Simulation summary

| compound | symmetry | functional | heat of formation [eV/atom] |
|---|---|---|---|
| orthorhombic BrIZr | No. 58 | r2SCAN | -1.24 |
| orthorhombic AsCdGeP | No. 24 | HSE06 | -0.14 |